{"formula": "INT2 of the aqueous H2O2 oxidation of the Cd-Te bond in the Cd(OH)(H2O)2-TeH cluster model of CdTe", "case": "3 further explicit waters, etchant at 1 mol/L, multistep oxidation; at this point: with the bond whole and no new group other than water on the metal after the oxidant has split", "xc": "B3LYP-D4/C-PCM", "Cd-Te bond distance (bond to the leaving group) [angstrom]": 2.796}
{"formula": "diamond (C)", "case": "W_C, charge +1, spin 1/2, about D2d symmetry, nucleus: C with 3 C at 1.50 to 1.52 Å and 1 W at 1.86 Å, 1.86 Å from the atom with the most spin, mean of 4 alike", "xc": "PBEsol on HSE06 geometries", "¹³C Fermi contact term a [MHz]": -10.8, "dipolar ¹³C hyperfine coupling constant T (A∥ = a_iso + 2T) [MHz]": -0.91, "atomic spin population (Voronoi partitioning) [electrons]": 0.025}
{"formula": "gaseous CoCp(NCMe)", "case": "name: (acetonitrile)(cyclopentadienyl)cobalt", "xc": "B2GP-PLYP-D3(BJ)//ωB97X-D3(BJ)", "remark": "not checked against measurements; a ground state's spin is unsure; spin-contaminated", "vertical ionization energy [eV]": 6.81, "adiabatic ionization energy (rearranged cation) [eV]": 5.53, "vertical first electron affinity [eV]": 0.62}
{"formula": "H2* → 2H* step on Ru(10-15) precovered with 2,4-dimethylpentadienyl (dmpd) at 1.8 per nm²", "case": "1.69 nm² cell, dmpd: 2,4-dimethylpentadienyl", "xc": "harmonic transition-state theory on r²SCAN+rVV10//rev-vdW-DF2", "remark": "the same calculation in rev-vdW-DF2 missed its lab check on clean surfaces' barriers", "log₁₀(k_−1/s⁻¹), reverse step, per site with θ = 1 for each reacting adsorbate, T = 300 °C": 6.1}
{"formula": "rutile GeO2 with 2.8 substitutions per nm² (2 Br for one O) on its originally clean (110) facet", "case": "reaction O(surface) + 2 HBr(g) → 2 Br(surface) + H2O(g), 1.07 nm² cell", "xc": "r²SCAN+rVV10", "remark": "not checked against measurements; sensitive to the slab's thickness", "mean differential reaction energy over the range from zero to this coverage [eV]": -1.10, "mean energy change of the reaction on going from 1.9 nm⁻² to this coverage [eV]": -0.70}
{"formula": "ZrB2", "sg": "P6/mmm", "case": "Be diffusion via vacancies, on Zr's site, paired with a vacancy of Zr", "xc": "optB86b-vdW on r²SCAN geometries", "remark": "not checked against measurements; an upper bound; activation energies built on it missed their lab check", "migration barrier within the (001) plane [eV]": 4.42, "peak energy of the highest impurity–vacancy exchange step, measured from the most strongly bound impurity–vacancy pair [eV]": 0.54}
{"formula": "θ-CuAl2(101) (Al/Cu termination) with a CO adlayer", "case": "1.41 nm² cell", "xc": "RPBE//rev-vdW-DF2", "remark": "not checked against measurements; the surface itself rearranges; at best metastable in rev-vdW-DF2", "ΔE_ads per adsorbate (mean, 14.9 nm^-2, negative = exothermic) [eV]": 0.04}
{"formula": "bulk CaF2", "sg": "Fm-3m", "case": "etch reaction CaF2(s) + HNMe2(g) → CaF(NMe2)(g) + HF(g)", "xc": "RPBE//r²SCAN+rVV10", "remark": "only r2SCAN+rVV10 has a lab check's verdict", "total reaction energy per atom removed [eV]": 4.86}
{"formula": "2H-WSe2 (P63/mmc) substitutionally doped with sulfur to 6.7×10²⁰ cm⁻³ (2.08% of the selenium sites)", "case": "bulk layered crystal, periodic array of neutral dopants, at the undoped r2SCAN+rVV10 lattice, no spin-orbit coupling", "xc": "LAK on r²SCAN+rVV10 geometries", "remark": "the same calculation in HSE06 missed its lab check", "computed E_g(doped) − E_g(undoped), taken between host-like band edges [eV]": 0.000}
{"formula": "CH3OH on Cp-precovered Rh(111) (1.9 Cp/nm²)", "case": "1.57 nm² cell", "xc": "rev-vdW-DF2", "remark": "this method missed its lab check on clean surfaces", "adsorption energy E_ads (negative = bound) [eV]": -0.54}
{"formula": "bare hexagonal La2O3(0001)", "case": "surface O atom (bonded to 3 La, and to Si of the adsorbate; 0.7 Å above the adsorbate-free surface's top heavy atom; one of 2 alike) beside reacted Si2Cl6 (split into Cl4Si2 (on La and O) and 2 × Cl (on La)), coverage 0.83 per nm²", "xc": "r²SCAN on r²SCAN+rVV10 geometries", "remark": "other products may be lower; a little less sure, as it converged slowly", "Bader atomic charge q(O) in the core-hole final state, hole charge counted [e]": -0.91}
{"formula": "freestanding Hf0.5Zr0.5O2 membrane with (100) faces and 6 cation layers, derived from the polar oIII polymorph (Pca2_1)", "case": "polar axis c, Hf and Zr in alternate planes, with 2 × (O replaced by NH) on each face per 26 Å² cell", "xc": "HSE06 on r²SCAN+rVV10 geometries", "remark": "not checked against measurements; the bare film is only metastable", "reaction energy relative to the bare film per O replaced by NH, with NH3 consumed and H2O released (negative if favorable) [eV]": 1.021}
{"formula": "bare (10-10) face of beta-Si3N4", "case": "surface Si atom (bonded to 3 N, and to F of the adsorbate; 0.1 Å above the adsorbate-free surface's top heavy atom) beside intact adsorbed HF, coverage 0.76 per nm²", "xc": "r²SCAN ΔSCF on r²SCAN+rVV10 geometries", "remark": "its lab check passed, but had no case like this; at best metastable, as a reacted form is lower", "Si 2p3/2 binding energy (referenced to the vacuum level of the adsorbate-free surface, calibrated to one measured line) [eV]": 108.64, "E_B(Si 2p3/2) − E_B(substrate Si 2p3/2) [eV]": 1.25, "initial-state contribution to the Si 2p3/2 core-level shift relative to the substrate peak [eV]": 1.07, "core-hole screening contribution to the Si 2p3/2 BE shift relative to the substrate signal [eV]": 0.18}
{"formula": "aqueous reaction with reactants HF and Si(NH2)(SiH3)2(NHSiH3) and products SiH3(NH2) and SiF(NH2)(SiH3)2", "case": "undissociated molecules at 1 mol/L in pure water, no explicit solvent", "xc": "ωB97M-V/SMD//B3LYP-D4", "remark": "checked against only a few measurements; the continuum hydrates HF too weakly", "G(products) − G(reactants) at 25 °C [kJ/mol]": -75.0, "reaction energy (electronic, no ZPE or thermal corrections) [kJ/mol]": -66.9}
{"formula": "clean c-TaN(100) with a distorted structure", "case": "N atom (bonded to H, C and Si, and to Ta of the surface; one of 2 alike) of intact adsorbed SiH2(NHtBu)2, coverage 0.65 per nm²", "xc": "r²SCAN+rVV10", "remark": "the thin slab distorts; the surface is metastable, as it has a lower form", "nitrogen–hydrogen bond length [angstrom]": 1.02, "nitrogen–carbon bond length [angstrom]": 1.51, "nitrogen–silicon bond length [angstrom]": 1.80, "adsorbate–substrate bond distance d(N–Ta) [angstrom]": 2.44, "z − z(top heavy atom of the adsorbate-free surface) [angstrom]": 1.7}
{"formula": "hydroxylated monoclinic ZrO2(001), with 7.5 bridging OH per nm²", "case": "band of the bend of OH bonded to two Zr (the highest in wavenumber of 4 such; one mode per cell) at the reacting site after the step O-H* + MoO2Cl2 → O-MoO2Cl* + HCl, 1.1 nm² cell", "xc": "r²SCAN+rVV10", "remark": "such values missed their lab check in r2SCAN+rVV10; the product may have lower forms", "vibrational frequency in the harmonic approximation [cm-1]": 1146, "harmonic frequency of the deuterated isotopologue (D replacing H) [cm-1]": 828}
{"formula": "gas-phase dissociative ionization e⁻ + TaCl4(OMe) → TaCl4⁺ + OCH3 + 2 e⁻", "xc": "CCSD(T)//ωB97X-D3(BJ)", "remark": "not checked against measurements", "0 K thermochemical threshold energy [eV]": 11.31}
{"formula": "interstitial-type H defect near the interface of an orthorhombic Hf0.5Zr0.5O2(100) layer on non-crystalline Al2O3", "case": "0.2 Å into the orthorhombic Hf0.5Zr0.5O2 from interface 2, bonded to 1 O at charge +1, bonded to 1 Al at charge -1", "xc": "DFT-r2SCAN", "remark": "one site in one model; its depth differs with its charge; the same calculation in HSE06 missed its lab check", "trap energy above the o-Hf0.5Zr0.5O2 valence band maximum, +1/-1 transition [eV]": 2.93}
{"formula": "gaseous Ga(GeH3)Cl2", "case": "name: dichloro(germyl)gallium", "xc": "binary-encounter-Bethe (BEB) theory on G0W0 levels//ωB97X-D3(BJ)", "remark": "not checked against measurements", "Maxwell-averaged electron ionisation rate coefficient ⟨σv⟩ at T_e = 2 eV [m³/s]": 3.1e-16, "Maxwell-averaged electron ionisation rate coefficient ⟨σv⟩ at T_e = 3 eV [m³/s]": 2.9e-15, "Maxwell-averaged electron ionisation rate coefficient ⟨σv⟩ at T_e = 5 eV [m³/s]": 2e-14, "Maxwell-averaged electron ionisation rate coefficient ⟨σv⟩ at T_e = 10 eV [m³/s]": 1.1e-13}
{"formula": "amorphous SiO2 with 4.1 OH per nm²", "case": "band of the symmetric Si-Cl stretch of Cl bonded to Si (one mode per cell) at the reacting site before the step O-H* + O-SiCl3* → (O)2SiCl2* + HCl (earlier: SiCl4 binds at O-H and loses Cl as HCl), 1.5 nm² cell", "xc": "DFT-PBEsol", "remark": "one small patch, and a learned potential made the glass", "mean bond distance of the stretching bonds [angstrom]": 2.027}
{"formula": "H2 adsorbed on Ir(111) precovered with 2.5 hfac per nm²", "case": "1.61 nm² cell, hfac: hexafluoroacetylacetonate", "xc": "rev-vdW-DF2", "remark": "an adsorbed state may be short-lived; only a state on top of the layer, and a chemisorbed one may have been missed; it may split as it lands", "H–H bond length in the adsorbate [angstrom]": 0.75}
{"formula": "reaction Mo(N(CH3)2)* → Mo* + N(CH3)2* on Mo/Si-terminated tetragonal MoSi2(110)", "xc": "rev-vdW-DF2", "stretched Mo-N bond length in the TS geometry (bond breaking) [angstrom]": 3.25, "absolute value of the transition-state imaginary frequency, frozen slab [cm-1]": 48, "net Bader charge of the adsorbate at the transition state [e]": -0.46, "zero-point energy correction to the forward activation energy [eV]": -0.02}
{"formula": "ZnInGaO4", "sg": "R3m", "case": "Ag_Zn, ordered model, charge +1, no free-carrier scattering, 1e20 defects/cm³", "xc": "PBEsol (partly with r²SCAN force constants) + T-matrix and Boltzmann transport", "remark": "the same calculation in r2SCAN missed its lab check on dopants that give free carriers; the real, disordered material conducts heat much less well", "avg. phonon-defect scattering rate (ΔM only, f = 0.5 THz) [ns⁻¹]": 0.0025, "avg. phonon-defect scattering rate (ΔM only, f = 1 THz) [ns⁻¹]": 0.048, "avg. phonon-defect scattering rate (ΔM only, f = 1.5 THz) [ns⁻¹]": 0.34, "avg. phonon-defect scattering rate (ΔM only, f = 2 THz) [ns⁻¹]": 2.1, "avg. phonon-defect scattering rate (ΔM only, f = 3 THz) [ns⁻¹]": 25, "avg. phonon-defect scattering rate (ΔM only, f = 4 THz) [ns⁻¹]": 26}
{"formula": "single Pt adatom at an A step (with a square microfacet) of Pd(111)", "xc": "DFT-PBEsol", "remark": "the adatom is metastable, as it's lower once it enters or rearranges the surface", "relative energy of the lower-edge step site (terrace = 0) [eV]": -1.133}